Simulation summary

compound	system	functional	remark	ΔH(298 K) relative to separated reactants [kJ mol⁻¹]
product complex of the gas-phase ligand exchange Ni(dmap)2 + Si2H6 → NiH(dmap) + CH3N(CH3)CH2CH(CH3)OSiH2SiH3	singlet; dmap: 1-dimethylamino-2-propoxide	ωB97M-V//ωB97X-D3(BJ)	not checked against measurements	-25.5
intermediate of the gas-phase ligand exchange Mo((CH3)3CN)2(N(CH3)2)2 + AlH(CH3)2 → MoH((CH3)3CN)2(N(CH3)2) + Al(N(CH3)2)(CH3)2	singlet, with both the old and the new bonds	PW6B95-D3(BJ)//ωB97X-D3(BJ)	not checked against measurements	-146.3
pre-reactive complex for gas-phase ligand exchange between CoCl₂ and Zn(C₂H₅)₂ to form Co(C₂H₅)Cl and Zn(C₂H₅)Cl	quartet	PBE0-D3(BJ)//ωB97X-D3(BJ)	not checked against measurements	-45.5
the reactant complex of the gas-phase protolysis Sc(N(CH3)2)3 + HI → Sc(N(CH3)2)2I + HN(CH3)2	singlet	r²SCAN-D4//ωB97X-D3(BJ)	not checked against measurements	-43.7
reactant complex of the gas-phase abstraction Rh(EtCp)(CO)2 + NH2 → Rh(cyclo[C(CHCH3)CHCHCHCH])(CO)2 + NH3	doublet	ωB97M-V//ωB97X-D3(BJ)	not checked against measurements	-12.8
the product complex of the gas-phase ligand exchange MoO2(acac)2 + SiH(CH3)3 → MoH(O)2(acac) + Si(CH3)3(OC(CH3)(CHC(CH3)(O)))	singlet; acac: acetylacetonate	PW6B95-D3(BJ)//ωB97X-D3(BJ)	not checked against measurements	-0.3
pre-reaction complex of the gas-phase protolysis AlH(CH₃)(OH) + H₂O → AlH(OH)₂ + CH₄	singlet	r²SCAN-D4//ωB97X-D3(BJ)	not checked against measurements	-78.4
pre-reaction complex of the gas-phase protolysis NiCl₂ + HI → NiClI + HCl	triplet	r²SCAN-D4//ωB97X-D3(BJ)	not checked against measurements	-44.2
the reactant complex of the gas-phase protolysis IrCl(CO)3 + H2O2 → Ir(OOH)(CO)3 + HCl	singlet	ωB97M-V//ωB97X-D3(BJ)	not checked against measurements	-25.2
the product complex of the gas-phase protolysis RuOF4 + (CH3)2NNH2 → RuO(CH3N(CH3)NH)F3 + HF	singlet	PBE0-D3(BJ)//ωB97X-D3(BJ)	not checked against measurements	-143.2
pre-reactive complex for gas-phase ligand exchange between ScH₂Cl and BH₃ to form ScH₃ and BH₂Cl	singlet	PBE0-D3(BJ)//ωB97X-D3(BJ)	not checked against measurements	-262.5
product complex (PC) for TiH₂I₂ + H₂ → TiH₃I + HI (protolysis, gas phase)	singlet	ωB97M-V//ωB97X-D3(BJ)	not checked against measurements	142.3
reactant complex of the gas-phase protolysis Si(CH3)3(N(CH3)2) + CH3C(O)OH → Si(CH3)2(N(CH3)2)(OC(CH3)(O)) + CH4	singlet	ωB97M-V//ωB97X-D3(BJ)	not checked against measurements	-44.7
entrance complex for the Ga(C₂H₄)(C₂H₅)₂ + CH₄ abstraction channel of the gas-phase Ga(C₂H₅)₃ + CH₃ reaction	doublet	PBE0-D3(BJ)//ωB97X-D3(BJ)	not checked against measurements	-22.5
pre-reactive complex for the oxidative addition reaction IrH(PF₃)₃ + NH₃ → IrH₂(NH₂)(PF₃)₃ in the gas phase	singlet	ωB97M-V//ωB97X-D3(BJ)	not checked against measurements; strong spin-orbit coupling is left out	-107.4
product complex for the gas-phase ligand-exchange reaction HfI₄ + Zn(C₂H₅)₂ → Hf(C₂H₅)I₃ + Zn(C₂H₅)I	singlet	PW6B95-D3(BJ)//ωB97X-D3(BJ)	not checked against measurements	-67.2
product complex of the gas-phase ligand exchange Ru(CH3)Cp(CO)2 + AlCl3 → RuCpCl(CO)2 + Al(CH3)Cl2	singlet	r²SCAN-D4//ωB97X-D3(BJ)	not checked against measurements	-56.8
the product complex of the gas-phase reaction Mo(N(CH3)2)4 + Si(NH2)4 → Mo(NHSi(NH2)3)(N(CH3)2)3 + HN(CH3)2	singlet; second reactant: a molecular model of an amino group; surface modeled: silicon nitride	PBE0-D3(BJ)//ωB97X-D3(BJ)	not checked against measurements	-24.3
the reactant complex of the gas-phase ligand exchange Mo(CH2CHCH2)4 + Zn(C2H5)2 → Mo(CH2CHCH2)3(C2H5) + Zn(CH2CHCH2)(C2H5)	singlet	PBE0-D3(BJ)//ωB97X-D3(BJ)	not checked against measurements	-22.8
reactant complex of the gas-phase oxidative addition Ir(EtCp)(CO) + CH3CH2I → Ir(C2H5)(EtCp)I(CO)	triplet	r²SCAN-D4//ωB97X-D3(BJ)	not checked against measurements; strong spin-orbit coupling is left out	-17.9
intermediate complex in the gas-phase insertion reaction of NbF₅ with GeH₂ forming Nb(GeH₂F)F₄	singlet, with both the old and the new bonds	r²SCAN-D4//ωB97X-D3(BJ)	not checked against measurements	-98.9
the reactant complex of the gas-phase abstraction Cu(iPr-amd) + NH2 → Cu(CH3CH(CH3)NC(CH3)NC(CH3)CH3) + NH3	doublet; iPr-amd: N,N'-diisopropylacetamidinate	ωB97M-V//ωB97X-D3(BJ)	not checked against measurements	-185.4
the product complex of the gas-phase abstraction Ni(tmeda)Cl2 + Cl → Ni(CH3N(CH2)CH2CH2N(CH3)CH3)Cl2 + HCl	doublet; tmeda: tetramethylethylenediamine	PBE0-D3(BJ)//ωB97X-D3(BJ)	not checked against measurements; spin-contaminated	-131.9
pre-reactive complex for gas-phase ligand exchange between TiHCl₃ and AlH₃ to form TiH₂Cl₂ and AlH₂Cl	singlet	r²SCAN-D4//ωB97X-D3(BJ)	not checked against measurements	-135.7
product complex of the gas-phase abstraction Rh(MeCp)(chd) + F → Rh(cyclo[CH2CHCHCHCHCH])(MeCp) + HF	doublet; chd: 1,3-cyclohexadiene	r²SCAN-D4//ωB97X-D3(BJ)	not checked against measurements	-256.0
product complex of the gas-phase abstraction Ru(CH2CHCH2)2(cod) + OH → Ru(cyclo[CH2CH2CHCHCH2CHCHCH])(CH2CHCH2)2 + H2O	doublet; cod: 1,5-cyclooctadiene	ωB97M-V//ωB97X-D3(BJ)	not checked against measurements	-120.1
reactant complex of the gas-phase protolysis TaH2Cp2I + HI → TaHCp2I2 + H2	singlet	r²SCAN-D4//ωB97X-D3(BJ)	not checked against measurements	-31.4
pre-reaction complex of the gas-phase reaction WCl₅ + Si(OSiH₃)₃ → WCl₄ + SiCl(OSiH₃)₃	triplet; second reactant: a molecular model of an E′ centre, which is a threefold Si with an unpaired electron; surface modeled: silica	PW6B95-D3(BJ)//ωB97X-D3(BJ)	not checked against measurements; strong spin-orbit coupling is left out	-65.0
product complex of the gas-phase protolysis Al(CH3CH(CH3)O)(CH3)2 + CH3OH → Al(CH3O)(CH3)2 + CH3CH(CH3)OH	singlet	PW6B95-D3(BJ)//ωB97X-D3(BJ)	not checked against measurements	-86.2
product complex (PC) for Hf(CH₃O)₄ + HCOOH → Hf(CH₃O)₃(HCOO) + CH₃OH (protolysis, gas phase)	singlet	r²SCAN-D4//ωB97X-D3(BJ)	not checked against measurements	-105.4
pre-reaction complex of the gas-phase protolysis Ta(CH₃)₃Cl₂ + CH₃SH → Ta(CH₃S)(CH₃)₂Cl₂ + CH₄	singlet	r²SCAN-D4//ωB97X-D3(BJ)	not checked against measurements	-19.2
the reactant complex of the gas-phase protolysis Cu(hfac)(vtms) + H2O2 → Cu(vtms)(OOH) + Hhfac	singlet; Hhfac: hexafluoroacetylacetone (enol), hfac: hexafluoroacetylacetonate, vtms: vinyltrimethylsilane, SiC5H12	ωB97M-V//ωB97X-D3(BJ)	not checked against measurements	-35.6